DFT results

Crystal	Space group	System	Theory	Remark	Result
indium gallium zinc oxide	P2/m, No. 10	vacant gallium site (Va_Ga), Ga and Zn ordered in rows, charge 0, spin 1/2, about C1 symmetry, nucleus: O with 1 O at 1.32 Å and 2 Zn at 2.11 to 2.15 Å, 1.32 Å from the atom with the most spin	r2SCAN on HSE06 geometries	the state is in doubt; in a test radical the isotropic part was over 25% off the all-electron value	isotropic ¹⁷O hyperfine constant A_iso -63.3 MHz; b(¹⁷O) in A∥ = a + 2b -69.5 MHz
alpha-Al2O3	R-3c	Fe on Al's site, charge +1, spin 1, about C1 symmetry, nucleus: O with 3 Al at 1.88 to 2.02 Å and 1 Fe at 1.90 Å, 1.9 Å from the atom with the most spin	HSE06 hybrid DFT	-	isotropic ¹⁷O hyperfine constant A_iso -1.04 MHz; b(¹⁷O) in A∥ = a + 2b 3.91 MHz; ¹⁷O quadrupole coupling constant -4.33 MHz; EFG asymmetry parameter η 0.65; site spin magnetisation (Voronoi-cell integration) -0.015 electrons; l = 1 component of the spin population in the atom's PAW sphere -0.018 electrons
tetragonal SrTiO3	I4/mcm	vacancy of Sr next to interstitial H, charge 0, spin 1/2, about C1 symmetry, nucleus: O with 2 Ti at 1.90 to 2.06 Å and 2 Sr at 2.56 to 2.72 Å, 2.66 Å from the atom with the most spin	PBEsol on HSE06 geometries	this charge is never the stable one; some of the distortion may be the host's own	isotropic ¹⁷O hyperfine constant A_iso -5.52 MHz; b(¹⁷O) in A∥ = a + 2b -13.2 MHz; ¹⁷O quadrupole coupling constant -1.51 MHz; site spin magnetisation (Voronoi-cell integration) 0.086 electrons
m-zirconium oxide	-	chlorine-for-oxygen substitution (Cl_O), charge +2, spin 1/2, on the O site with 3 Zr at a mean 2.09 Å, about C1 symmetry, nucleus: O with 3 Zr at 2.05 to 2.18 Å, 2.62 Å from the atom with the most spin	DD-PBE0 on HSE06 geometries	this charge is never the stable one	isotropic ¹⁷O hyperfine constant A_iso -11.0 MHz; b(¹⁷O) in A∥ = a + 2b -11.0 MHz; ¹⁷O quadrupole coupling constant -1.01 MHz; site spin magnetisation (Voronoi-cell integration) 0.064 electrons
baddeleyite-type hafnium dioxide	-	nitrogen–nitrogen complex (N_i–N_i), charge +1, spin 1/2, about C1 symmetry, nucleus: O with 3 Hf at 2.04 to 2.12 Å, 2.53 Å from the atom with the most spin	PBEsol on HSE06 geometries	this charge is never the stable one	isotropic ¹⁷O hyperfine constant A_iso -8.85 MHz; b(¹⁷O) in A∥ = a + 2b -4.68 MHz; site spin magnetisation (Voronoi-cell integration) 0.030 electrons
MgO	Fm-3m	interstitial O, charge +1, spin 1/2, about C2h symmetry, nucleus: O with 6 Mg at 2.09 to 2.17 Å, 2.43 Å from the atom with the most spin, mean of 2 alike	PBEsol on HSE06 geometries	-	isotropic ¹⁷O hyperfine constant A_iso -5.41 MHz; b(¹⁷O) in A∥ = a + 2b -9.69 MHz; ¹⁷O quadrupole coupling constant -0.27 MHz; site spin magnetisation (Voronoi-cell integration) 0.061 electrons
zincite (zinc(II) oxide)	-	vacancy–aluminum complex (Va_Zn–Al_Zn), charge +1, spin 1, about Cs symmetry, nucleus: O with 4 Zn at 1.95 to 1.98 Å, 3.03 Å from the atom with the most spin, mean of 2 alike	r2SCAN on HSE06 geometries	in a test radical the isotropic part was over 25% off the all-electron value	isotropic ¹⁷O hyperfine constant A_iso -2.13 MHz; b(¹⁷O) in A∥ = a + 2b -3.47 MHz
hafnium orthosilicate	I41/amd, No. 141	vacant hafnium site (Va_Hf), charge +1, spin 1/2, about C1 symmetry, nucleus: O with 1 Si at 1.63 Å and 2 Hf at 2.12 to 2.33 Å, 2.68 Å from the atom with the most spin	r2SCAN on HSE06 geometries	the state is in doubt; in a test radical the isotropic part was over 25% off the all-electron value	isotropic ¹⁷O hyperfine constant A_iso -11.3 MHz; b(¹⁷O) in A∥ = a + 2b -9.38 MHz
sinoite (disilicon dinitride oxide)	-	vacancy–oxygen complex (Va_N–O_N), charge +1, spin 1/2, about C1 symmetry, nucleus: O with 2 Si at 1.62 to 1.65 Å, 3.94 Å from the atom with the most spin	DD-PBE0 on HSE06 geometries	this charge is never the stable one	isotropic ¹⁷O hyperfine constant A_iso -30.1 MHz; b(¹⁷O) in A∥ = a + 2b -2.86 MHz; ¹⁷O quadrupole coupling constant -5.61 MHz; site spin magnetisation (Voronoi-cell integration) 0.019 electrons
3C-carborundum	F-43m, No. 216	vacancy–oxygen complex (Va_Si–O_C), 3C polytype, charge 0, spin 1, about C3v symmetry, nucleus: O with 3 Si at 1.83 Å, part of the defect, 3.46 Å from the atom with the most spin	PBEsol on HSE06 geometries	-	isotropic ¹⁷O hyperfine constant A_iso 2.62 MHz; b(¹⁷O) in A∥ = a + 2b 0.06 MHz; ¹⁷O quadrupole coupling constant 6.78 MHz; site spin magnetisation (Voronoi-cell integration) 0.004 electrons
α-quartz silicon dioxide	P3221, No. 154	carbon interstitial (C_i), charge -1, spin 1/2, about C1 symmetry, nucleus: O with 2 Si at 1.62 to 1.63 Å, 2.76 Å from the atom with the most spin	r2SCAN on HSE06 geometries	in a test radical the isotropic part was over 25% off the all-electron value	isotropic ¹⁷O hyperfine constant A_iso -5.23 MHz; b(¹⁷O) in A∥ = a + 2b -2.52 MHz
β-gallia	-	vacant gallium site (Va_Ga), charge +2, spin 3/2, on the Ga site with 4 O at a mean 1.84 Å, about C1 symmetry, nucleus: O with 3 Ga at 1.87 to 2.01 Å, 4.83 Å from the atom with the most spin, mean of 2 alike	r2SCAN on HSE06 geometries	a lower, rearranged state exists; the state is in doubt; the ground state is unsure; in a test radical the isotropic part was over 25% off the all-electron value	isotropic ¹⁷O hyperfine constant A_iso -22.4 MHz; b(¹⁷O) in A∥ = a + 2b -24.7 MHz
bixbyite indium sesquioxide	-	nitrogen-for-oxygen substitution (N_O), charge 0, spin 1/2, about C1 symmetry, nucleus: O with 4 In at 2.15 to 2.25 Å, 2.89 Å from the atom with the most spin	HSE06 hybrid DFT	-	isotropic ¹⁷O hyperfine constant A_iso -6.66 MHz; b(¹⁷O) in A∥ = a + 2b -6.38 MHz; ¹⁷O quadrupole coupling constant 2.33 MHz; EFG asymmetry parameter η 0.69; site spin magnetisation (Voronoi-cell integration) 0.033 electrons; s-projected spin magnetization within the atom's PAW sphere 0.001 electrons
hafnium zirconate	Pc, No. 7	lanthanum-for-hafnium substitution (La_Hf), polar orthorhombic phase, Hf and Zr in alternate (001) planes, charge +2, spin 3/2, about C1 symmetry, nucleus: O with 1 O at 2.08 Å, 2 Hf at 2.19 to 2.26 Å and 2 Zr at 2.22 to 2.34 Å, 6.34 Å from the atom with the most spin	r2SCAN on HSE06 geometries	a lower, rearranged state exists; the defect's images may have set the spin's place; in a test radical the isotropic part was over 25% off the all-electron value	isotropic ¹⁷O hyperfine constant A_iso -28.0 MHz; b(¹⁷O) in A∥ = a + 2b -20.9 MHz
cubic yttrium(III) oxide	Ia-3, No. 206	nitrogen-for-oxygen substitution (N_O), charge 0, spin 1/2, about C1 symmetry, nucleus: O with 4 Y at 2.22 to 2.34 Å, 4.6 Å from the atom with the most spin	PBEsol on HSE06 geometries	-	isotropic ¹⁷O hyperfine constant A_iso -6.33 MHz; b(¹⁷O) in A∥ = a + 2b -4.49 MHz; ¹⁷O quadrupole coupling constant -0.57 MHz; site spin magnetisation (Voronoi-cell integration) 0.029 electrons
argutite (germanium oxide)	-	vacant germanium site (Va_Ge), charge -3, spin 1/2, about C1 symmetry, nucleus: O with 2 Ge at 1.77 to 1.78 Å, 2.79 Å from the atom with the most spin	PBEsol on HSE06 geometries	-	isotropic ¹⁷O hyperfine constant A_iso -6.08 MHz; b(¹⁷O) in A∥ = a + 2b -8.93 MHz; site spin magnetisation (Voronoi-cell integration) 0.058 electrons